First-principles data

When the surface reaction NbBr5* + H* ⟶ NbBr4* + HBr* over Si-terminated NbSi2(10-12) with 9.8 nm⁻² of preadsorbed H (supercell area of 1.53 nm²) is calculated with RPBE//rev-vdW-DF2 (remark: the barrier may be too high, as the path starts above the reactants' lowest state; the saddle has no imaginary mode on a rigid slab; the layer rearranges into a higher form than its reference, and a lower one may exist; the clean surface's value is doubtful), the transition-state energy relative to that on the clean surface, both referenced to the gas phase is 1.91 eV.